* Au3Ag3Al2 [P-62m, no. 189]: PET-OMat-S (machine-learned potential) lowest q = 0 optical phonon frequency ν_opt (minus sign if imaginary) 42.08 cm⁻¹